According to PET-OMat-S (machine-learned potential), MoTi (#221) has an enthalpy of mixing ΔH<sub>mix</sub> with respect to pure Im-3m molybdenum and Im-3m titanium of -82.55 meV per atom. At the DFT-LDA level, Ni<sub>2</sub>Cr (#139) shows a D(E) averaged from about 0.2 eV below to about 0.2 eV above E<sub>F</sub> of 1.058 states/eV per atom and an average v<sub>F</sub> of 3.097 10⁵ m/s. According to r2SCAN meta-GGA, Ti4AlCNO (Imm2) has a volume per atom of 11.6 Å^3/atom. According to r2SCAN meta-GGA, a Cs-on-Rb substitution (Cs<sub>Rb</sub>) in elpasolite NiKRb<sub>2</sub>F<sub>6</sub> (on 1 of 8 sublattice sites) has a D(E) averaged from about 0.4 eV below to about 0.4 eV above E<sub>F</sub> of 0.277 states/eV per atom, a spin polarization around the Fermi energy of 99.90 %, a total magnetization of the cell of 4 μB and a largest local magnetic moment (spin contribution) of 0.947 μB. According to r2SCAN meta-GGA, Ru substituting for Ge in rutile GeO2 (P42/mnm) (1 in 16) has a cell parameter a of 4.417 Å, a lattice parameter c of 2.890 Å, a doped-site bond distance d<sub>avg</sub>, averaged over the 6 nearest neighbours of 1.958 Å and an atomic volume change ΔΩ/Ω<sub>0</sub> of 0.955 %. At the DFT (PBEsol) level, IrMo<sub>3</sub>Ta<sub>4</sub> (#47) shows a bulk elastic modulus of 261 GPa. At the mTASK level, a nanosheet of Mn<sub>2</sub>MgO<sub>8</sub> (#164) (2L) shows an E<sub>vac</sub> − E<sub>CBM</sub> of 6.49 eV. At the TM level, the (10-10) face of Al<sub>2</sub>Ir (#189) (thickness t = 18.4 Å) (remark: doubtful: it includes the strain energy of another functional's geometry) shows a surface energy of 2.26 J/m2.